| compound | case | functional | remark | result |
|---|---|---|---|---|
| CH2NH2* dissociation to CHNH2* + H* over Si-terminated HfSi(210) (lattice constants b < c < a) | - | harmonic transition-state theory on rev-vdW-DF2 | this method missed its lab check on barriers | log10(k_f/s⁻¹) at 200 °C 6.0; log10(k_f/s⁻¹) at 300 °C 7.2; log10(k_f/s⁻¹) at 400 °C 8.1; log10(k_rev/s⁻¹) at 300 °C, per site at unit coverages 4.7 |
| splitting of surface-bound SiCl2N(C(CH3)(NCH(CH3)2))(CH(CH3)2) into surface-bound SiCl2 and N,N'-diisopropylacetamidinate fragments on the Si-terminated (111) face of NiSi2 | iPr-amd: N,N'-diisopropylacetamidinate | harmonic transition-state theory on r2SCAN+rVV10//rev-vdW-DF2 | the same calculation in rev-vdW-DF2 missed its lab check on barriers | log10(k_f/s⁻¹) at 200 °C 2.5; log10(k_f/s⁻¹) at 300 °C 4.3; log10(k_f/s⁻¹) at 400 °C 5.6; log10(k_rev/s⁻¹) at 300 °C, per site at unit coverages 3.5 |
| reaction cyclo[CCCHCHCH]* → CCHCHCHC* on Si/Ti-terminated C54-TiSi2(131) (axes a < b < c) | - | harmonic transition-state theory on optB88-vdW//rev-vdW-DF2 | the same calculation in rev-vdW-DF2 missed its lab check on barriers | log10(k_f/s⁻¹) at 200 °C -2.5; log10(k_f/s⁻¹) at 300 °C 0.3; log10(k_f/s⁻¹) at 400 °C 2.3; log₁₀ of the backward rate constant k_b (s⁻¹) at 300 °C 3.5 |
| reaction Mo(C6H6)2* → Mo(cyclo[CCHCHCHCHCH])(C6H6)* + H* on Mo(110) precovered with 4.6 NH per nm² | surface cell area 1.75 nm² | harmonic transition-state theory on optB88-vdW//rev-vdW-DF2 | the same calculation in rev-vdW-DF2 missed its lab check on clean surfaces' barriers; may be too fast, as any rise to the separated fragments isn't counted | log10(k_f/s⁻¹) at 200 °C 4.8; log10(k_f/s⁻¹) at 300 °C 6.3; log10(k_f/s⁻¹) at 400 °C 7.3 |
| dissociation of Al(CH3CH(CH2)CH3)3I* into Al(CH3CH(CH2)CH3)2I* and CH3CH(CH2)CH3* on Al/Sc-terminated Al3Sc(111) | - | harmonic transition-state theory on rev-vdW-DF2 | this method missed its lab check on barriers; an adsorbate has partly split | log10(k_f/s⁻¹) at 200 °C 6.9; log10(k_f/s⁻¹) at 300 °C 7.8; log10(k_f/s⁻¹) at 400 °C 8.4; log10(k_rev/s⁻¹) at 300 °C, per site at unit coverages 2.3 |
| 1,3-CHD* → cyclo[CH2CHCHCHCHCH]* + H* on the Ru(10-15) surface | chd: 1,3-cyclohexadiene | harmonic transition-state theory on rev-vdW-DF2 | this method missed its lab check on barriers | log10(k_f/s⁻¹) at 200 °C 11.3; log10(k_f/s⁻¹) at 300 °C 11.6; log10(k_f/s⁻¹) at 400 °C 11.7; log10(k_rev/s⁻¹) at 300 °C, per site at unit coverages 6.8; log10 of the reactive sticking coefficient at 300 °C 0.0 |
| reaction TiCpCl3* + Al* → TiCpCl2* + AlCl* on Al-terminated γ-TiAl(110) | - | harmonic transition-state theory on r2SCAN+rVV10//rev-vdW-DF2 | the same calculation in rev-vdW-DF2 missed its lab check on barriers; the energy of spin polarization is rev-vdW-DF2's; the slab's lower magnetic state isn't used | log10 of the site-normalized forward rate constant in s⁻¹ at unit coverages, 200 °C 10.1; log10 of the site-normalized forward rate constant in s⁻¹ at unit coverages, 300 °C 10.5; log10 of the site-normalized forward rate constant in s⁻¹ at unit coverages, 400 °C 10.8; log10(k_rev/s⁻¹) at 300 °C, per site at unit coverages -5.3 |
| reaction Ni(Cp)* → Ni(cyclo[CCHCHCHCH])* + H* on Ni/Si-terminated NiSi(010) (axes b < a < c) | - | harmonic transition-state theory on rev-vdW-DF2 | this method missed its lab check on barriers | log10(k_f/s⁻¹) at 200 °C -0.1; log10(k_f/s⁻¹) at 300 °C 2.3; log10(k_f/s⁻¹) at 400 °C 4.0; log10(k_rev/s⁻¹) at 300 °C, per site at unit coverages 3.2 |
| the reaction TiCpN* → Ti(Cp)* + N* on N/Ti-terminated TiN(100) | - | harmonic transition-state theory on optB88-vdW//rev-vdW-DF2 | the same calculation in rev-vdW-DF2 missed its lab check on barriers | log10(k_f/s⁻¹) at 200 °C -18.1; log10(k_f/s⁻¹) at 300 °C -12.6; log10(k_f/s⁻¹) at 400 °C -8.6; log10(k_rev/s⁻¹) at 300 °C, per site at unit coverages 11.9 |
| reaction Ir(hfac)(CO)2* + O* → Ir(CO)2* + CF3C(O)2CHC(CF3)O* on Ir(211) | hfac: hexafluoroacetylacetonate | harmonic transition-state theory on rev-vdW-DF2 | this method missed its lab check on barriers; the path may rise further; only an estimate, as no saddle converged | log10 of the site-normalized forward rate constant in s⁻¹ at unit coverages, 200 °C -5.3; log10 of the site-normalized forward rate constant in s⁻¹ at unit coverages, 300 °C -1.9; log10 of the site-normalized forward rate constant in s⁻¹ at unit coverages, 400 °C 0.5; log10(k_rev/s⁻¹) at 300 °C, per site at unit coverages 1.1 |
| the reaction CCHCH2CH(O)CHC* → CCHCH(O)CH2CC* + H* on W(110) | - | harmonic transition-state theory on r2SCAN+rVV10//rev-vdW-DF2 | the same calculation in rev-vdW-DF2 missed its lab check on barriers | log10(k_f/s⁻¹) at 200 °C 9.1; log10(k_f/s⁻¹) at 300 °C 9.8; log10(k_f/s⁻¹) at 400 °C 10.3; log10(k_rev/s⁻¹) at 300 °C, per site at unit coverages -1.2 |
| RhCl(CO)2* + H* → Rh(CO)2* + HCl* step on the (211) surface of Rh | - | harmonic transition-state theory on optB88-vdW//rev-vdW-DF2 | the same calculation in rev-vdW-DF2 missed its lab check on barriers; probably too high; no saddle, and the path may rise further; a reactant or product has no intact minimum | log10 of the site-normalized forward rate constant in s⁻¹ at unit coverages, 200 °C -5.7; log10 of the site-normalized forward rate constant in s⁻¹ at unit coverages, 300 °C -2.1; log10 of the site-normalized forward rate constant in s⁻¹ at unit coverages, 400 °C 0.4 |
| elementary step CH2CHCHCHCHCHCC* + * → CHCHCHCC* + CH2CHCH* on Cu(111) | - | harmonic transition-state theory on rev-vdW-DF2 | this method missed its lab check on barriers | log10(k_f/s⁻¹) at 200 °C -4.5; log10(k_f/s⁻¹) at 300 °C -1.5; log10(k_f/s⁻¹) at 400 °C 0.5; log10(k_rev/s⁻¹) at 300 °C, per site at unit coverages 10.0 |
| Rh(PF3)_ads → Rh_ads + PF3_ads step on the Al/Rh-terminated RhAl(110) surface | - | harmonic transition-state theory on optB88-vdW//rev-vdW-DF2 | the same calculation in rev-vdW-DF2 missed its lab check on barriers | log10(k_f/s⁻¹) at 200 °C 1.3; log10(k_f/s⁻¹) at 300 °C 3.2; log10(k_f/s⁻¹) at 400 °C 4.6; log10(k_rev/s⁻¹) at 300 °C, per site at unit coverages 4.0 |
| reaction H2* + F* → HF* + H* on Ru/Si-terminated CsCl-type RuSi(110) | - | harmonic transition-state theory on rev-vdW-DF2 | this method missed its lab check on barriers | log10 of the site-normalized forward rate constant in s⁻¹ at unit coverages, 200 °C 2.9; log10 of the site-normalized forward rate constant in s⁻¹ at unit coverages, 300 °C 4.6; log10 of the site-normalized forward rate constant in s⁻¹ at unit coverages, 400 °C 5.8; log10(k_rev/s⁻¹) at 300 °C, per site at unit coverages 9.4 |
| cyclo[CH2CH2CHCHCH](ad) → HCp(ad) + H(ad) step on the mixed Co/Si termination of CoSi(100) | - | harmonic transition-state theory on r2SCAN+rVV10//rev-vdW-DF2 | the same calculation in rev-vdW-DF2 missed its lab check on barriers; the slab's lower magnetic state isn't used | log10(k_f/s⁻¹) at 200 °C 4.2; log10(k_f/s⁻¹) at 300 °C 5.6; log10(k_f/s⁻¹) at 400 °C 6.7; log10(k_rev/s⁻¹) at 300 °C, per site at unit coverages 8.6 |
| the reaction SiF2CH3* → SiFCH3* + F* on Si-terminated NbSi2(10-12) | - | harmonic transition-state theory on RPBE//rev-vdW-DF2 | - | log10(k_f/s⁻¹) at 200 °C 7.0; log10(k_f/s⁻¹) at 300 °C 8.0; log10(k_f/s⁻¹) at 400 °C 8.7; log10(k_rev/s⁻¹) at 300 °C, per site at unit coverages 10.9 |
| *SiClF → *SiCl + *F on Mo5Si3(110) (Si-terminated) | - | harmonic transition-state theory on rev-vdW-DF2 | this method missed its lab check on barriers | log10(k_f/s⁻¹) at 200 °C 3.3; log10(k_f/s⁻¹) at 300 °C 4.9; log10(k_f/s⁻¹) at 400 °C 6.0; log10(k_rev/s⁻¹) at 300 °C, per site at unit coverages 8.2 |
| dissociation of adsorbed SiH2CH2CHCH2 into adsorbed SiHCH2CHCH2 and an adsorbed H atom on Si-terminated PtSi(011) (axes b < a < c) | - | harmonic transition-state theory on rev-vdW-DF2 | this method missed its lab check on barriers | log10(k_f/s⁻¹) at 200 °C 10.0; log10(k_f/s⁻¹) at 300 °C 10.5; log10(k_f/s⁻¹) at 400 °C 10.9; log10(k_rev/s⁻¹) at 300 °C, per site at unit coverages 6.3 |
| the reaction IrCl(CO)3* + Al* → Ir(CO)3* + AlCl* on Al/Ir-terminated IrAl(110) | - | harmonic transition-state theory on rev-vdW-DF2 | this method missed its lab check on barriers; only an estimate, as no saddle converged | log10 of the site-normalized forward rate constant in s⁻¹ at unit coverages, 200 °C 13.0; log10 of the site-normalized forward rate constant in s⁻¹ at unit coverages, 300 °C 13.1; log10 of the site-normalized forward rate constant in s⁻¹ at unit coverages, 400 °C 13.1; log10(k_rev/s⁻¹) at 300 °C, per site at unit coverages -2.2 |
| the reaction IrF2* + H* → IrF* + HF* on Si-terminated IrSi(011) (axes b < a < c) | - | harmonic transition-state theory on optB88-vdW//rev-vdW-DF2 | the same calculation in rev-vdW-DF2 missed its lab check on barriers; an earlier saddle may be higher | log10 of the site-normalized forward rate constant in s⁻¹ at unit coverages, 200 °C 12.1; log10 of the site-normalized forward rate constant in s⁻¹ at unit coverages, 300 °C 12.2; log10 of the site-normalized forward rate constant in s⁻¹ at unit coverages, 400 °C 12.2; log10(k_rev/s⁻¹) at 300 °C, per site at unit coverages 7.2 |
| CHCHCHCHCCH* → CHCHCHCCH* + CH* on Al-terminated θ-CuAl2(001) | - | harmonic transition-state theory on rev-vdW-DF2 | this method missed its lab check on barriers; the surface itself rearranges | log10(k_f/s⁻¹) at 200 °C 0.9; log10(k_f/s⁻¹) at 300 °C 3.1; log10(k_f/s⁻¹) at 400 °C 4.7; log10(k_rev/s⁻¹) at 300 °C, per site at unit coverages 2.5 |
| SiCl* + H* → HCl* + Si* on the silicon-terminated (10-12) surface of TaSi2 | - | harmonic transition-state theory on optB88-vdW//rev-vdW-DF2 | the same calculation in rev-vdW-DF2 missed its lab check on barriers | log10 of the site-normalized forward rate constant in s⁻¹ at unit coverages, 200 °C -5.7; log10 of the site-normalized forward rate constant in s⁻¹ at unit coverages, 300 °C -2.4; log10 of the site-normalized forward rate constant in s⁻¹ at unit coverages, 400 °C -0.1; log10(k_rev/s⁻¹) at 300 °C, per site at unit coverages 7.3 |
| formation of surface-bound Ta(N(CH3)2)2 and N(CH3)2 fragments from adsorbed Ta(N(CH3)2)3 on the (110) face of Al3Ta terminated by Al atoms | - | harmonic transition-state theory on RPBE//rev-vdW-DF2 | - | log10(k_f/s⁻¹) at 200 °C 3.1; log10(k_f/s⁻¹) at 300 °C 4.9; log10(k_f/s⁻¹) at 400 °C 6.1; log10(k_rev/s⁻¹) at 300 °C, per site at unit coverages 1.5 |